With TASK, we obtain for Hf₃FeCo₂ intermetallic in P-3m1 a magnetic moment of 0.34 μ_B/atom.

With PBEsol, we obtain for Fe₅Cu₂Ni intermetallic in R-3m a magnetic moment of 1.69 μ_B/atom.

With PBEsol+D3(BJ), we obtain for C4H12Br4CuN2 in C2/c (at 12 GPa) a magnetic moment of 0.04 μ_B/atom.

With PBEsol, we obtain for sodium iron hydride (NaFeH₃) in P6₃/mmc (parallel spin alignment) a magnetic moment of 0.35 μ_B/atom.

Calculations on Ge1 Mn1 Se4 in P2/m (ferromagnetic (001) planes stacked antiferromagnetically) with HSE06 yield a magnetic moment of 0.00 μ_B/atom.

With WC, we obtain for double perovskite Ba₂MnMoO₆ a magnetic moment of 0.49 μ_B/atom.

Calculations on titanium vanadium chromium nitride (TiVCr₂N₄) in Pmm2 (under 4.5 GPa) with SCAN yield a magnetic moment of 0.88 μ_B/atom.

Calculations on niobium cobalt silicide (NbCo₃Si₂) in P4/mmm with PBEsol yield a magnetic moment of 0.11 μ_B/atom.

Calculations on FeCoGa in I4mm with PBEsol yield a magnetic moment of 1.14 μ_B/atom.

Calculations on iron palladium sulfide (FePdS₂) in P-6m2 (-1% uniaxial strain parallel to [0001]) with r2SCAN yield a magnetic moment of 0.63 μ_B/atom.

With PBEsol, we obtain for Fe₃Ni₅ intermetallic in R-3m (-1.6% (0001) biaxial strain) a magnetic moment of 1.29 μ_B/atom.

With optPBE-vdW, we obtain for Cr1 Mn1 O8 Sb2 in Cmmm a magnetic moment of 0.57 μ_B/atom.

Calculations on vanadium iron aluminum carbide (V₃FeAl₂C₂) in P3m1 (-2% (0001) biaxial strain) with r2SCAN yield a magnetic moment of 0.23 μ_B/atom.

With r2SCAN, we obtain for TiCo₇ intermetallic in Fm-3m (-0.75% (001) biaxial strain) (remark: doubtful) a magnetic moment of 1.30 μ_B/atom.

With r2SCAN, we obtain for IrNi₆Cu intermetallic in P4/mmm a magnetic moment of 0.63 μ_B/atom.

Calculations on MgFeIr₂ intermetallic in Fm-3m with SOGGA yield a magnetic moment of 1.01 μ_B/atom.

Calculations on Fe₃Ni intermetallic in Immm with PBEsol+SOC yield a magnetic moment of 2.06 μ_B/atom.

Calculations on Mn2Rh3Ge in P-3m1 (at 6 GPa) with PBEsol yield a magnetic moment of 1.49 μ_B/atom.

With PBEsol, we obtain for MnOs₄Co₂Pd intermetallic in I4/mmm a magnetic moment of 0.63 μ_B/atom.

Calculations on MgNi₂Ga intermetallic in Fm-3m (same cell size and shape as MgPd₂Ga) with LDA (remark: doubtful) yield a magnetic moment of 0.00 μ_B/atom.

Calculations on tetragonal rutile vanadium dioxide (+2.25% shear, axes [110] and [001]) with vdW-DF yield a magnetic moment of 0.33 μ_B/atom.

Calculations on FeRh₂In intermetallic in P4/mmm (moments aligned ↑↑↓) with LDA yield a magnetic moment of 0.36 μ_B/atom.

With PBEsol+SOC, we obtain for ruthenium cobalt aluminum carbide (RuCo₂AlC) in P4/mmm a magnetic moment of 0.17 μ_B/atom.

Calculations on thallium iron fluoride (TlFeF₆) in R-3 with B3PW91 yield a magnetic moment of 0.62 μ_B/atom.